Calculated properties

Compound & Symmetry & Method & Result \\
\hline
Sn2Mg2AsP3 & #5 & strained cells' levels (r2SCAN, without spin-orbit coupling) & deformation potential Ξ of the conduction band 4.3 eV \\
Cs5SiBiAs2 & #62 & r²SCAN & formation energy -0.56 eV atom⁻¹ \\
Y4C5(201) slab & #55 & r²SCAN & WF 2.43 eV \\
Ga3Ni4Mn & #166 & r²SCAN & bulk modulus K 170 GPa \\